Relaxed structures from a DFT study of a Si vacancy near the interface of Al2O3 on 4H-SiC(0001)

They can include metastable forms and reference structures, such as a clean host or a free molecule. Learned potentials proposed many of the starting structures, and made any amorphous part.

A periodic cell (Al50C75H4O81Si74), relaxed in r2SCAN:
284
Lattice="11.0974 0 0 -0.4268 11.0892 0 0.2194 0.2714 24.2736" pbc="T T T"
O 3.073 8.033 0.001
C 8.151 0.839 0.1
C 10.34 3.181 0.197
C 7.323 3.822 0.178
C 0.383 8.346 0.159
C 5.516 9.64 0.186
C 0.029 0.193 0.285
C 5.186 1.6 0.325
C 2.197 2.447 0.345
C 1.347 5.399 0.287
C 8.614 8.99 0.277
C 9.463 6.069 0.394
C 2.557 10.623 0.351
C 6.383 6.702 0.598
Si 6.458 0.327 0.793
Si 8.608 2.59 0.755
Si 5.604 3.409 0.825
Si 1.669 7.192 0.755
Si 0.459 1.941 0.873
Si 2.72 4.196 0.852
Si 7.767 5.479 0.934
Si 6.845 8.487 0.857
Si 3.852 9.346 0.88
Si 0.833 10.022 0.903
Si 8.978 10.757 0.852
Si 3.493 1.217 0.981
Si 10.741 4.85 1.006
Si 9.876 7.79 0.963
C 5.57 5.987 1.541
C 6.487 0.354 2.713
C 8.627 2.588 2.701
C 5.621 3.311 2.739
C 2.688 4.117 2.743
C 4.846 6.373 2.734
C 1.831 7.069 2.667
C 3.889 9.272 2.735
C 3.484 1.146 2.82
C 0.517 1.89 2.764
C 10.776 4.823 2.838
C 7.832 5.518 2.817
C 9.914 7.785 2.819
C 6.939 8.533 2.755
C 0.921 10.006 2.78
C 9.047 10.75 2.751
Si 6.916 2.089 3.344
Si 6.099 5.009 3.347
Si 3.122 5.828 3.343
Si 1.774 0.643 3.408
Si 9.898 1.382 3.382
Si 3.944 2.87 3.412
Si 0.974 3.601 3.405
Si 9.067 4.291 3.429
Si 0.112 6.557 3.408
Si 8.201 7.265 3.415
Si 5.217 8.091 3.387
Si 2.203 8.775 3.395
Si 10.314 9.518 3.414
Si 7.349 10.247 3.388
Si 4.356 10.997 3.385
C 3.093 5.821 5.249
C 1.788 0.626 5.293
C 9.905 1.372 5.283
C 6.918 2.097 5.259
C 3.934 2.854 5.297
C 0.964 3.586 5.293
C 9.062 4.304 5.311
C 6.073 5.059 5.272
C 0.107 6.545 5.294
C 8.195 7.277 5.301
C 5.211 8.034 5.278
C 2.219 8.757 5.285
C 10.325 9.507 5.298
C 7.345 10.239 5.282
C 4.353 10.973 5.276
Si 6.489 0.376 5.903
Si 3.499 1.121 5.908
Si 0.516 1.86 5.916
Si 8.616 2.587 5.92
Si 5.65 3.34 5.905
Si 2.663 4.09 5.912
Si 10.77 4.81 5.921
Si 7.773 5.544 5.916
Si 4.799 6.295 5.898
Si 1.808 7.032 5.919
Si 9.906 7.774 5.915
Si 6.918 8.516 5.919
Si 3.927 9.253 5.919
Si 0.937 9.988 5.919
Si 9.047 10.737 5.916
C 6.477 0.364 7.788
C 3.498 1.111 7.792
C 0.515 1.846 7.801
C 8.604 2.582 7.808
C 5.644 3.333 7.797
C 2.653 4.076 7.803
C 10.758 4.802 7.807
C 7.773 5.546 7.8
C 4.783 6.288 7.794
C 1.798 7.013 7.808
C 9.902 7.765 7.792
C 6.906 8.503 7.801
C 3.922 9.244 7.809
C 0.941 9.971 7.8
C 9.042 10.725 7.799
Si 0.087 0.111 8.428
Si 8.173 0.852 8.431
Si 5.207 1.605 8.416
Si 2.225 2.345 8.428
Si 10.318 3.067 8.424
Si 4.362 4.562 8.432
Si 9.476 6.044 8.438
Si 6.492 6.772 8.442
Si 3.502 7.515 8.444
Si 0.508 8.241 8.437
Si 8.614 8.993 8.43
Si 2.64 10.478 8.441
Si 7.343 3.837 8.453
Si 1.363 5.288 8.452
Si 5.632 9.732 8.452
C 8.15 0.835 10.328
C 5.2 1.606 10.29
C 2.225 2.339 10.338
C 10.3 3.04 10.304
C 4.355 4.546 10.335
C 9.481 6.047 10.314
C 6.489 6.76 10.324
C 3.485 7.506 10.344
C 0.505 8.22 10.328
C 8.601 8.988 10.306
C 2.634 10.477 10.341
C 10.757 11.175 10.315
C 7.344 3.843 10.375
C 1.35 5.26 10.364
C 5.62 9.722 10.359
Si 3.506 1.113 10.937
Si 0.504 1.82 10.897
Si 8.588 2.552 10.893
Si 5.64 3.316 10.931
Si 2.649 4.058 10.941
Si 4.79 6.281 10.944
Si 9.88 7.768 10.949
Si 9.027 10.702 10.899
Si 6.436 0.36 10.974
Si 10.707 4.771 10.954
Si 7.8 5.592 11.024
Si 1.775 6.981 10.951
Si 6.899 8.476 10.989
Si 3.913 9.231 10.953
Si 0.934 9.934 10.952
H 0.536 1.782 12.374
H 4.763 6.252 12.434
O 10.559 4.652 12.537
O 9.089 10.746 12.538
O 6.229 0.463 12.622
O 3.627 1.183 12.616
O 8.474 2.46 12.56
O 5.61 3.199 12.608
O 2.791 4.034 12.627
O 1.827 6.932 12.605
O 9.747 7.915 12.602
O 6.921 8.334 12.588
O 3.83 9.34 12.596
O 0.914 9.726 12.594
O 7.973 5.747 12.653
Al 8.087 7.418 13.549
Al 4.271 10.895 13.498
Al 4.022 2.87 13.552
Al 6.901 2.277 13.703
Al 9.357 4.025 13.67
Al 1.981 8.465 13.67
Al 10.127 9.418 13.683
Al 9.572 1.007 13.787
Al 2.548 5.342 13.978
O 10.334 2.57 14.188
O 10.458 11.071 14.454
O 7.96 0.984 14.613
O 5.07 1.82 14.625
O 7.706 3.713 14.57
O 8.666 8.881 14.617
O 2.702 10.075 14.603
O 2.853 6.999 14.73
O 0.441 8.719 14.724
O 3.91 4.293 14.761
O 2.022 1.583 14.932
Al 1.079 10.964 14.894
O 1.248 4.469 14.982
Al 0.711 2.715 15.123
O 9.728 5.153 15.063
O 5.133 10.421 15.144
O 7.615 6.776 15.234
Al 7.919 5.076 15.71
Al 6.669 11.14 15.784
Al 0.097 5.412 15.981
Al 3.793 9.527 16.052
Al 8.123 8.331 16.224
Al 4.692 1.251 16.266
Al 4.392 4.272 16.454
Al 2.793 7.073 16.494
Al 0.328 8.552 16.53
O 0.908 6.825 16.584
O 0.582 10.537 16.635
O 10.993 2.285 16.713
O 6.171 4.3 16.768
O 4.493 7.94 16.82
O 2.25 8.771 16.804
O 6.362 1.318 16.903
O 7.316 9.955 16.902
O 9.689 8.463 17.123
O 3.459 10.974 17.084
O 4.001 2.639 17.178
O 8.813 4.966 17.333
O 3.21 5.436 17.257
Al 0.261 0.793 17.584
O 0.297 4.638 17.634
Al 6.805 2.891 17.715
O 7.238 7.373 17.708
Al 10.004 3.486 17.782
Al 1.915 10.194 17.941
O 8.486 2.543 18.091
Al 5.588 7.737 18.196
Al 1.846 5.065 18.404
Al 8.503 6.333 18.399
O 1.861 0.842 18.46
Al 3.229 1.943 18.624
O 9.631 11.195 18.557
O 0.521 9.036 18.732
Al 7.063 10.29 18.675
Al 9.821 8.987 18.944
O 5.539 9.392 18.954
O 2.308 3.423 19.166
O 10.549 2.628 19.322
O 2.827 9.425 19.326
Al 9.125 1.411 19.425
O 6.041 3.387 19.369
O 9.704 7.151 19.375
O 4.539 0.946 19.548
O 7.305 0.779 19.568
O 1.739 6.41 19.585
O 5.208 6.5 19.573
O 8.147 9.299 19.576
O 7.937 5.465 19.82
Al 4.255 10.253 19.787
Al 6.291 5.063 20.041
Al 1.564 8.301 20.025
Al 0.941 2.863 20.17
Al 5.901 1.931 20.441
O 1.447 1.352 21.009
Al 9.247 6.38 20.973
O 10.112 9.64 20.981
Al 4.218 6.738 21.071
O 9.563 1.045 21.215
O 0.678 4.265 21.17
O 3.414 5.187 21.424
Al 1.566 5.918 21.405
Al 8.4 9.153 21.393
O 2.721 7.595 21.475
O 4.344 9.785 21.519
Al 10.72 11.281 21.487
O 4.369 2.322 21.58
O -0.044 7.026 21.6
O 1.28 9.461 21.559
O 8.141 7.476 21.725
O 7.194 2.309 21.776
O 6.219 4.938 21.853
O 7.092 10.287 21.943
O 9.235 4.752 21.991
Al 2.853 1.344 22.14
O 5.282 7.485 22.313
Al 8.185 0.877 22.368
Al 2.815 9.201 22.408
Al 3.935 3.854 22.48
Al 7.653 3.972 22.472
Al 10.96 8.656 22.459
Al 5.727 9.308 22.558
Al 10.841 4.302 22.696
O 0.457 0.468 23.137
O 2.52 2.775 23.122
O 9.283 9.3 23.141
O 2.801 10.944 23.108
O 1.219 5.396 23.165
Al 5.707 6.063 23.359
H 5.368 1.849 23.506
H 9.658 6.392 23.578
C 4.513 4.67 24.167

A periodic cell (Al50C75H4O81Si74, charge +1, net moment 1 μB), relaxed in r2SCAN:
284
Lattice="11.0974 0 0 -0.4268 11.0892 0 0.2194 0.2714 24.2736" pbc="T T T"
O 3.08 8.013 0.018
C 8.155 0.832 0.097
C 10.343 3.177 0.193
C 7.32 3.812 0.168
C 0.384 8.339 0.158
C 5.524 9.613 0.184
C 0.036 0.19 0.281
C 5.184 1.554 0.311
C 2.205 2.44 0.343
C 1.348 5.394 0.284
C 8.625 8.991 0.275
C 2.562 10.608 0.349
C 9.452 6.073 0.388
C 6.359 6.698 0.582
Si 6.471 0.303 0.79
Si 8.618 2.579 0.75
Si 5.607 3.328 0.78
Si 1.67 7.188 0.753
Si 0.464 1.936 0.871
Si 2.721 4.188 0.855
Si 7.785 5.453 0.926
Si 6.873 8.503 0.862
Si 3.856 9.327 0.882
Si 0.836 10.015 0.901
Si 8.987 10.759 0.853
Si 3.487 1.198 0.982
Si 10.741 4.845 1.002
Si 9.883 7.793 0.964
C 5.439 6.241 1.493
C 6.486 0.354 2.709
C 8.628 2.589 2.694
C 5.625 3.342 2.708
C 2.683 4.118 2.742
C 4.841 6.362 2.739
C 1.823 7.07 2.669
C 3.895 9.256 2.74
C 3.49 1.145 2.819
C 0.518 1.89 2.761
C 10.769 4.825 2.834
C 7.801 5.518 2.802
C 9.912 7.783 2.819
C 6.941 8.534 2.756
C 0.924 10.005 2.779
C 9.049 10.751 2.751
Si 6.919 2.093 3.337
Si 1.774 0.643 3.412
Si 9.9 1.382 3.384
Si 3.942 2.874 3.408
Si 0.966 3.599 3.409
Si 9.063 4.29 3.425
Si 6.119 4.997 3.422
Si 3.082 5.826 3.354
Si 0.106 6.558 3.413
Si 8.203 7.272 3.419
Si 5.231 8.105 3.418
Si 2.201 8.775 3.402
Si 10.316 9.519 3.418
Si 7.354 10.254 3.394
Si 4.357 10.992 3.39
C 3.09 5.823 5.25
C 1.786 0.627 5.293
C 9.902 1.375 5.281
C 6.912 2.101 5.251
C 3.934 2.855 5.291
C 0.96 3.588 5.292
C 9.055 4.309 5.305
C 6.064 5.063 5.291
C 0.104 6.546 5.294
C 8.193 7.277 5.3
C 5.211 8.037 5.29
C 2.217 8.758 5.287
C 10.324 9.508 5.298
C 7.344 10.241 5.282
C 4.351 10.973 5.276
Si 6.487 0.377 5.906
Si 3.496 1.121 5.911
Si 0.513 1.861 5.92
Si 8.613 2.589 5.92
Si 5.642 3.33 5.918
Si 2.659 4.088 5.916
Si 10.767 4.812 5.925
Si 7.779 5.55 5.929
Si 4.786 6.304 5.917
Si 1.802 7.036 5.927
Si 9.906 7.777 5.921
Si 6.921 8.52 5.93
Si 3.922 9.258 5.93
Si 0.935 9.991 5.925
Si 9.046 10.74 5.921
C 6.475 0.367 7.787
C 3.496 1.113 7.791
C 0.513 1.847 7.801
C 8.601 2.584 7.805
C 5.641 3.335 7.799
C 2.65 4.077 7.802
C 10.754 4.803 7.806
C 7.769 5.548 7.803
C 4.779 6.29 7.798
C 1.795 7.015 7.81
C 9.899 7.767 7.793
C 6.906 8.505 7.804
C 3.92 9.246 7.812
C 0.939 9.973 7.802
C 9.041 10.727 7.799
Si 0.086 0.113 8.432
Si 8.172 0.854 8.435
Si 5.205 1.605 8.421
Si 2.223 2.346 8.432
Si 10.315 3.068 8.427
Si 4.358 4.562 8.439
Si 9.475 6.046 8.443
Si 6.49 6.775 8.449
Si 0.506 8.244 8.442
Si 8.613 8.996 8.436
Si 2.637 10.48 8.447
Si 7.342 3.837 8.458
Si 1.36 5.289 8.455
Si 3.497 7.518 8.452
Si 5.63 9.734 8.457
C 8.149 0.838 10.328
C 5.198 1.607 10.29
C 2.224 2.34 10.338
C 10.297 3.042 10.304
C 4.352 4.548 10.335
C 9.479 6.049 10.315
C 6.486 6.762 10.326
C 3.483 7.508 10.346
C 0.503 8.222 10.329
C 8.6 8.991 10.307
C 2.632 10.479 10.343
C 10.755 11.176 10.317
C 7.342 3.845 10.374
C 1.347 5.261 10.363
C 5.618 9.724 10.358
Si 3.504 1.115 10.941
Si 0.502 1.822 10.9
Si 8.586 2.554 10.898
Si 5.638 3.318 10.934
Si 2.647 4.059 10.944
Si 4.787 6.282 10.948
Si 9.025 10.705 10.902
Si 6.435 0.362 10.977
Si 10.704 4.772 10.957
Si 7.798 5.594 11.027
Si 1.772 6.982 10.954
Si 9.878 7.77 10.952
Si 6.897 8.479 10.992
Si 3.912 9.233 10.956
Si 0.933 9.935 10.956
H 0.535 1.786 12.376
H 4.762 6.253 12.437
O 10.556 4.655 12.538
O 9.088 10.748 12.54
O 6.227 0.461 12.621
O 3.628 1.185 12.618
O 8.471 2.465 12.561
O 5.61 3.203 12.606
O 2.789 4.035 12.626
O 1.824 6.93 12.605
O 9.745 7.916 12.602
O 6.917 8.337 12.589
O 3.833 9.34 12.596
O 0.913 9.725 12.596
O 7.968 5.751 12.654
Al 4.271 10.893 13.496
Al 4.024 2.875 13.554
Al 8.083 7.42 13.55
Al 6.899 2.283 13.711
Al 9.358 4.024 13.675
Al 1.975 8.46 13.674
Al 10.126 9.417 13.686
Al 9.573 1.007 13.791
Al 2.547 5.344 13.978
O 10.337 2.569 14.187
O 10.461 11.07 14.454
O 7.961 0.986 14.613
O 5.082 1.835 14.626
O 7.707 3.715 14.574
O 8.663 8.885 14.617
O 2.7 10.074 14.603
O 2.85 7.002 14.729
O 0.436 8.709 14.723
O 3.911 4.299 14.758
O 2.027 1.588 14.933
Al 1.083 10.971 14.893
O 1.249 4.471 14.983
Al 0.714 2.717 15.122
O 9.729 5.153 15.068
O 7.615 6.777 15.235
O 5.127 10.436 15.15
Al 7.92 5.078 15.712
Al 6.674 11.14 15.784
Al 0.1 5.413 15.982
Al 3.79 9.531 16.052
Al 8.124 8.329 16.221
Al 4.701 1.246 16.259
Al 4.396 4.273 16.449
Al 2.796 7.074 16.492
Al 0.33 8.548 16.526
O 0.912 6.823 16.593
O 0.583 10.537 16.634
O 10.992 2.284 16.712
O 6.175 4.305 16.77
O 4.495 7.944 16.814
O 2.25 8.771 16.806
O 6.368 1.315 16.907
O 7.317 9.952 16.902
O 9.69 8.458 17.122
O 3.459 10.977 17.091
O 4.009 2.638 17.17
O 8.812 4.962 17.339
O 3.217 5.438 17.256
Al 0.259 0.791 17.579
O 0.299 4.636 17.637
Al 6.811 2.892 17.706
O 7.241 7.371 17.71
Al 10.006 3.484 17.78
Al 1.913 10.197 17.938
O 8.489 2.538 18.094
Al 5.591 7.738 18.185
Al 1.851 5.065 18.395
Al 8.508 6.333 18.399
O 1.857 0.843 18.462
Al 3.231 1.941 18.608
O 9.633 11.186 18.558
O 0.519 9.038 18.733
Al 7.064 10.288 18.672
Al 9.818 8.991 18.932
O 5.541 9.389 18.953
O 2.319 3.424 19.162
O 10.553 2.622 19.321
O 2.826 9.426 19.328
Al 9.131 1.408 19.422
O 6.048 3.385 19.368
O 9.704 7.155 19.381
O 7.307 0.774 19.577
O 4.537 0.949 19.551
O 1.749 6.408 19.589
O 5.207 6.499 19.566
O 8.146 9.296 19.577
O 7.938 5.471 19.829
Al 4.256 10.257 19.773
Al 6.291 5.063 20.024
Al 1.562 8.301 20.013
Al 0.951 2.858 20.157
Al 5.912 1.924 20.428
O 1.456 1.353 21.013
Al 9.245 6.381 20.97
Al 4.208 6.746 21.05
O 10.11 9.635 20.99
O 9.573 1.042 21.214
O 0.69 4.258 21.166
O 3.425 5.195 21.444
Al 1.564 5.918 21.402
Al 8.4 9.148 21.386
O 2.718 7.601 21.476
O 4.349 9.786 21.512
Al 10.732 11.276 21.482
O 4.385 2.321 21.588
O -0.045 7.02 21.607
O 1.276 9.47 21.555
O 8.143 7.473 21.745
O 7.202 2.305 21.778
O 6.222 4.929 21.848
O 7.097 10.282 21.947
O 9.242 4.748 21.994
Al 2.866 1.346 22.13
O 5.279 7.477 22.305
Al 8.195 0.871 22.356
Al 7.664 3.962 22.449
Al 2.816 9.211 22.384
Al 3.948 3.851 22.478
Al 10.959 8.655 22.45
Al 5.73 9.301 22.542
Al 10.849 4.288 22.684
O 0.46 0.466 23.137
O 2.536 2.775 23.125
O 9.286 9.301 23.148
O 2.809 10.943 23.108
O 1.219 5.389 23.164
Al 5.701 6.038 23.315
H 5.359 1.804 23.492
H 9.655 6.394 23.572
C 4.538 4.658 24.186

A periodic cell (Al50C75H4O81Si74, charge +2), relaxed in r2SCAN:
284
Lattice="11.0974 0 0 -0.4268 11.0892 0 0.2194 0.2714 24.2736" pbc="T T T"
C 8.156 0.832 0.093
O 3.094 7.988 0.054
C 10.347 3.174 0.189
C 7.321 3.819 0.162
C 0.388 8.335 0.156
C 5.527 9.601 0.179
C 0.036 0.182 0.278
C 5.186 1.546 0.309
C 2.209 2.437 0.343
C 1.347 5.391 0.283
C 8.627 8.978 0.268
C 2.565 10.604 0.343
C 9.452 6.072 0.389
C 6.324 6.673 0.594
Si 8.627 2.575 0.745
Si 6.477 0.302 0.786
Si 5.61 3.313 0.773
Si 1.672 7.185 0.752
Si 0.467 1.931 0.867
Si 2.719 4.185 0.857
Si 7.814 5.429 0.944
Si 6.884 8.536 0.871
Si 3.851 9.316 0.879
Si 0.838 10.01 0.898
Si 8.987 10.761 0.856
Si 3.487 1.192 0.981
Si 10.746 4.837 1.001
Si 9.893 7.789 0.965
C 5.415 6.441 1.522
C 6.487 0.347 2.706
C 8.628 2.586 2.69
C 5.63 3.339 2.705
C 2.686 4.117 2.744
C 4.829 6.319 2.706
C 1.812 7.071 2.671
C 3.897 9.244 2.741
C 3.492 1.14 2.817
C 0.521 1.886 2.758
C 10.768 4.821 2.833
C 7.799 5.518 2.803
C 9.911 7.781 2.818
C 6.947 8.533 2.755
C 0.927 10.002 2.776
C 9.052 10.748 2.751
Si 6.924 2.083 3.341
Si 1.775 0.639 3.415
Si 9.904 1.379 3.386
Si 3.943 2.868 3.413
Si 0.963 3.592 3.414
Si 9.071 4.279 3.43
Si 6.154 4.96 3.446
Si 3.033 5.823 3.368
Si 0.099 6.554 3.42
Si 8.211 7.272 3.428
Si 5.248 8.14 3.428
Si 2.196 8.772 3.409
Si 10.319 9.517 3.422
Si 7.361 10.261 3.402
Si 4.358 10.991 3.396
C 6.911 2.094 5.25
C 3.085 5.817 5.249
C 1.785 0.622 5.292
C 9.901 1.37 5.28
C 3.933 2.848 5.291
C 0.958 3.582 5.293
C 9.053 4.303 5.304
C 6.061 5.055 5.291
C 0.101 6.54 5.296
C 8.194 7.271 5.299
C 5.21 8.02 5.279
C 2.214 8.753 5.288
C 10.323 9.503 5.298
C 7.343 10.234 5.283
C 4.352 10.965 5.277
Si 6.487 0.37 5.913
Si 3.493 1.113 5.917
Si 0.512 1.854 5.926
Si 8.613 2.582 5.926
Si 5.639 3.316 5.926
Si 2.655 4.078 5.923
Si 10.766 4.806 5.932
Si 7.782 5.545 5.937
Si 4.78 6.292 5.922
Si 1.797 7.032 5.935
Si 9.908 7.774 5.928
Si 6.926 8.512 5.934
Si 3.914 9.253 5.933
Si 0.933 9.987 5.931
Si 9.047 10.735 5.927
C 6.474 0.361 7.788
C 3.495 1.106 7.791
C 0.511 1.841 7.802
C 8.6 2.578 7.805
C 5.64 3.328 7.799
C 2.648 4.07 7.802
C 10.752 4.796 7.807
C 7.767 5.542 7.803
C 4.776 6.283 7.795
C 1.793 7.008 7.81
C 9.897 7.762 7.793
C 6.902 8.498 7.801
C 3.92 9.238 7.809
C 0.938 9.967 7.803
C 9.039 10.722 7.799
Si 0.084 0.107 8.437
Si 8.17 0.849 8.44
Si 5.203 1.597 8.426
Si 2.221 2.338 8.437
Si 10.314 3.061 8.433
Si 4.356 4.555 8.442
Si 9.474 6.041 8.447
Si 0.504 8.238 8.447
Si 8.611 8.991 8.439
Si 2.636 10.474 8.45
Si 7.341 3.831 8.463
Si 1.357 5.282 8.459
Si 6.488 6.768 8.452
Si 3.494 7.51 8.454
Si 5.628 9.728 8.459
C 8.146 0.832 10.33
C 5.197 1.601 10.291
C 2.223 2.333 10.34
C 10.295 3.036 10.306
C 4.351 4.542 10.333
C 9.477 6.044 10.314
C 6.484 6.757 10.324
C 3.48 7.499 10.344
C 0.502 8.215 10.33
C 8.597 8.986 10.306
C 2.632 10.473 10.343
C 10.754 11.17 10.317
C 7.342 3.841 10.373
C 1.345 5.254 10.362
C 5.615 9.716 10.356
Si 3.505 1.109 10.947
Si 0.501 1.816 10.904
Si 8.583 2.549 10.903
Si 5.638 3.313 10.934
Si 2.645 4.052 10.947
Si 4.786 6.276 10.95
Si 9.023 10.7 10.905
Si 6.432 0.353 10.98
Si 10.702 4.767 10.96
Si 7.796 5.589 11.03
Si 1.77 6.974 10.955
Si 9.876 7.765 10.954
Si 6.894 8.474 10.992
Si 3.909 9.224 10.956
Si 0.932 9.929 10.957
H 0.535 1.78 12.379
H 4.761 6.248 12.438
O 10.555 4.657 12.54
O 9.086 10.747 12.54
O 6.218 0.44 12.62
O 3.631 1.18 12.623
O 8.467 2.464 12.564
O 5.611 3.204 12.603
O 2.788 4.033 12.625
O 1.824 6.919 12.606
O 9.743 7.914 12.601
O 6.913 8.334 12.588
O 3.824 9.325 12.596
O 0.914 9.72 12.594
O 7.966 5.75 12.653
Al 4.266 10.878 13.49
Al 4.026 2.881 13.558
Al 8.082 7.421 13.55
Al 6.896 2.297 13.725
Al 9.36 4.028 13.681
Al 1.977 8.457 13.674
Al 10.128 9.417 13.686
Al 9.573 1.009 13.791
Al 2.545 5.353 13.972
O 10.339 2.572 14.185
O 10.465 11.072 14.448
O 7.96 0.992 14.612
O 5.102 1.865 14.632
O 7.711 3.722 14.578
O 8.662 8.888 14.613
O 2.699 10.078 14.602
O 2.849 7.011 14.726
O 0.435 8.703 14.72
O 3.912 4.313 14.752
O 2.032 1.597 14.932
Al 1.086 10.982 14.889
O 1.25 4.478 14.981
Al 0.716 2.725 15.119
O 9.73 5.158 15.074
O 7.614 6.781 15.236
O 5.117 10.457 15.155
Al 7.919 5.085 15.716
Al 6.677 11.144 15.782
Al 0.104 5.419 15.982
Al 3.785 9.54 16.054
Al 8.124 8.331 16.215
Al 4.71 1.249 16.252
Al 4.401 4.28 16.44
Al 2.8 7.081 16.488
Al 0.331 8.55 16.518
O 0.918 6.826 16.6
O 0.583 10.543 16.63
O 10.992 2.29 16.709
O 6.179 4.314 16.769
O 4.495 7.955 16.809
O 2.249 8.778 16.809
O 6.373 1.315 16.914
O 7.318 9.954 16.898
O 9.691 8.459 17.118
O 3.458 10.987 17.099
O 4.015 2.644 17.161
O 8.81 4.964 17.346
O 3.224 5.446 17.255
Al 0.256 0.796 17.572
O 0.3 4.641 17.639
Al 6.815 2.899 17.699
O 7.243 7.374 17.711
Al 10.007 3.489 17.777
Al 1.907 10.206 17.935
O 8.491 2.541 18.096
Al 5.593 7.747 18.174
Al 1.855 5.072 18.386
Al 8.509 6.338 18.399
O 1.85 0.853 18.464
Al 3.231 1.947 18.591
O 9.632 11.186 18.557
O 0.513 9.048 18.733
Al 7.064 10.298 18.663
Al 9.812 8.999 18.916
O 5.542 9.397 18.946
O 2.328 3.433 19.159
O 10.556 2.626 19.32
O 2.823 9.435 19.329
Al 9.136 1.414 19.418
O 6.054 3.395 19.367
O 9.701 7.166 19.386
O 7.307 0.779 19.586
O 4.533 0.964 19.554
O 1.759 6.413 19.593
O 5.205 6.508 19.562
O 8.142 9.301 19.574
Al 4.256 10.272 19.749
O 7.936 5.484 19.839
Al 6.287 5.072 20.015
Al 1.557 8.304 19.997
Al 0.958 2.861 20.146
Al 5.92 1.929 20.418
O 1.463 1.362 21.02
Al 9.241 6.39 20.97
Al 4.196 6.764 21.03
O 10.101 9.638 21.002
O 9.583 1.048 21.212
O 0.698 4.259 21.164
Al 1.558 5.923 21.401
Al 8.395 9.15 21.373
O 3.433 5.215 21.467
O 2.713 7.62 21.477
O 1.264 9.491 21.543
O 4.354 9.804 21.497
Al 10.743 11.276 21.473
O 4.401 2.333 21.597
O -0.046 7.022 21.612
O 7.208 2.313 21.78
O 8.141 7.478 21.762
O 6.219 4.935 21.852
O 9.246 4.754 21.998
O 7.101 10.287 21.95
Al 2.884 1.359 22.117
Al 8.203 0.876 22.343
O 5.271 7.484 22.303
Al 2.813 9.242 22.339
Al 7.669 3.969 22.435
Al 10.957 8.661 22.441
Al 3.957 3.857 22.483
Al 5.73 9.309 22.524
Al 10.854 4.282 22.674
O 0.45 0.453 23.138
O 2.549 2.78 23.128
O 2.814 10.949 23.104
O 1.218 5.388 23.166
O 9.282 9.299 23.158
Al 5.662 6.031 23.285
H 5.363 1.803 23.489
H 9.653 6.384 23.573
C 4.547 4.665 24.207
